According to r²SCAN+rVV10, CdHgTe2 in I-42d has a phonon cutoff frequency of 160 cm-1, a maximum ω_LO(Γ) of 160 cm-1, an average phonon frequency ⟨ω⟩ of 92 cm-1, a Debye temperature from the first moment of the phonon density of states of 177 K, a widest phononic band gap of 14 cm-1 and a zero-point energy of 17.2 meV/atom.
At the r²SCAN+U level, SnIn2MnO6 in R3 (for T = 600 K) shows an a-axis κ_ph within one 100 nm crystallite of 3.3 W/(m·K), a phonon thermal conductivity in the b direction inside one 100 nm grain of 3.3 W/(m·K) and an intragranular κ_lat along the c axis (grain size 100 nm) of 3.0 W/(m·K).
According to r²SCAN+rVV10, Sn2S3O12 in R-3 has an average volume per atom of 13.4 A^3/atom.
According to r²SCAN+rVV10 and r²SCAN, ZnInGaTe4 in I-4 has a max. thickness-shear k² of 0.5 %, a maximum effective transverse piezoelectric coefficient e_31,f of 0.11 C/m² and a highest piezoelectric harvester figure of merit of 0.13 GPa.
At the DFT (r2SCAN) level, Ag2Sc2TiS6 in P-31m shows a frequency of the strongest IR mode of 174 cm-1, an intensity of the strongest IR band of 5115 km/mol, a sum of infrared (IR) band intensities of 9956 km/mol and a highest polar longitudinal optical phonon frequency of 384 cm-1.
At the r²SCAN+rVV10 level, Sc2Ba3S6 in I4/mmm (for T = 300 K) shows a phonon thermal conductivity along the a axis of 2.5 W/(m·K), a κ_ph ∥ b of 2.5 W/(m·K) and a κ_L,c of 1.3 W/(m·K).
At the r²SCAN+SOC level, delta-GaSe in P63mc shows an intrinsic a-axis thermopower at 900 K of -636 μV K⁻¹.
At the DFT (r2SCAN) level, Cu2MnGeSe4 in Pmn21 shows a copper phonon band centre of 119 cm-1, a manganese phonon band centre of 155 cm-1, a germanium phonon band centre of 191 cm-1 and a selenium phonon band centre of 154 cm-1.